DFT results

amorphous oxide of In and Ga in the atomic ratio 1:5, Ga atom (bonded to 4 O; 3.84 Å from the defect) at an O vacancy holding one H (charge -1; as H on metal; the missing O was bonded to 1 In and 2 Ga; nearest metals Ga at 1.3 Å, Ga at 1.8 Å, In at 2.4 Å, Ga at 3.1 Å and Ga at 3.6 Å) by r²SCAN (remark: not checked against measurements; a learned potential made the glass; the structure isn't a minimum in HSE06; it may ionize in a larger cell; metals trap two of the electrons, and in HSE06 such forms are almost never as stable as charge +1; without the cell's charged background, about 0.2 eV higher per unit of positive charge; with the core hole its sign may differ) -> initial-state Ga 1s binding-energy shift (relative to its element's mean in the defect-free film) -0.25 eV, initial-state Ga 1s binding-energy shift (relative to the same atom without the defect) -0.13 eV